Within LAK on r2SCAN geometries, an O atom (bonded to 2 In, 1 Ga and 1 Zn; 2.82 Å from the defect) at an O vacancy (charge +2; the missing O was bonded to 2 Ga and 1 Zn; nearest metals Zn at 1.6 Å, Ga at 2.3 Å, Ga at 2.3 Å, Ga at 2.6 Å and Ga at 3.2 Å) in non-crystalline InGaZnO<sub>4</sub> (remark: such values missed their lab check; a learned potential made the glass) is found to have a ¹⁷O C_Q of 1.24 MHz.